Simulation summary

Mg_Al substitutional defect at the 180° DW on (21-30) in wz-AlN, an IDB* with a kink every 2½ cells, whose step moves those kinks, at -2% biaxial strain across the polar axis, charge -1, one defect per 81 Å² of wall
functional: LDA on r2SCAN+rVV10 geometries
remark: not checked against measurements
intrinsic domain-wall motion barrier (no defect) for the same wall area: 1.209 eV

V_O point defect at the 180° DW on (100) in o-ZrO2 (Pca2_1), with the tetragonal pattern reversed and the polar layers in register, charge +2, defect at (0.25, 0.75, 0.25) of the non-polar parent's cell, 3-fold O site, one defect per 51 Å² of wall, wall moving with oxygen crossing the cation plane
functional: HSE06 on r2SCAN+rVV10 geometries
remark: not checked against measurements
intrinsic domain-wall motion barrier (no defect) for the same wall area: 0.079 eV